Calculated properties

Compound	Method	Remark	Energy relative to the R3m structure [meV/atom]
3C-SiC	optB88-vdW	doubtful: it includes the strain energy of another functional's geometry	-1.07